Computed values

## SrLaGaSnO6 in P2_1
r2SCAN results
crystal density: 6.76 g/cm3
energy above the convex hull of competing phases: 20 meV atom⁻¹
E_coh: 5.59 eV/atom

## TiW2O6 in P21/c
r2SCAN results
crystal density: 8.64 g/cm3
energy above the convex hull of competing phases: 30 meV atom⁻¹
E_coh: 6.67 eV/atom
D(E_F): 0.19 per eV per atom

## Ti2O3S in P4/nmm
r2SCAN+rVV10 results
crystal density: 4.27 g/cm3
energy above the convex hull of competing phases: 238 meV atom⁻¹
E_coh: 6.25 eV/atom

## Na7Ti12O28 in Pm
r2SCAN results
crystal density: 3.37 g/cm3
energy above the convex hull of competing phases: 41 meV atom⁻¹
E_coh: 6.03 eV/atom